AlB₂N₃ [No. 156], P = 10 GPa by LDA → calculated energy band gap 2.8 eV
K₂Cu₂SeTe [No. 187] by WC (remark: doubtful: the gap is so narrow that the bands may be crossed or inverted) → calculated energy band gap 0.1 eV